Calculated properties

PbCa₃H₂(110) surface (Cmcm), 13.9 Å film / HSEsol / calculated min. direct gap: 0.361 eV
CdScCsBr₆(11-20) surface (P312), 10.5 Å film / DFT-HSE06 / calculated min. direct gap: 4.197 eV
GaCsCl₃(010) surface (P-1), 19.9 Å film / PBEsol+D3(BJ) / calculated min. direct gap: 3.782 eV
γ-indium monoselenide (R3m) / DFT (LDA) / calculated min. direct gap: 0.218 eV; vs measured: smallest direct gap = 1.35 eV (rhombohedral)
CdPb₄STe₄ (R-3m) / DFT-HSE06 / calculated min. direct gap: 1.098 eV
Ga₄N₂PAs(010) surface (Cm), 5.3 Å film / r2SCAN+D4 / calculated min. direct gap: 1.386 eV
Sr2SeBr2 (R-3m), sheet, 1 layer / vdW-DF-C09 / calculated min. direct gap: 4.143 eV
Mg₆SSe₅(010) surface (C2/m), 17.2 Å film / HSEsol / calculated min. direct gap: 1.992 eV